Computed values

HSE06//r2SCAN+rVV10 predicts that the removal of one surface atom as SiF4(g) on NH$_{2}$/NH-terminated β-Si$_{3}$N$_{4}$(0001) (6.0/6.0 per nm²) after swapping 4.0 NH$_{2}$ per nm² for F (1.50 nm² slab cell) (remark: not checked against measurements; an upper bound) has a removal energy (at the easiest site found, with any ligands taken from the surface) of 12.27 eV. RPBE//r2SCAN+rVV10 predicts that the removal of one surface atom as GeBr(g) on initially bare Si0.5Ge0.5(100), with buckled dimers (p(2×2)), after adsorbing 9.8 Br per nm² (1.23 nm² cell) (remark: not checked against measurements; a rebuilt layer, which a real surface needn't reach; an upper bound; one random arrangement of the alloy) has a removal energy (at the easiest site found, with any ligands taken from the surface) of 3.01 eV.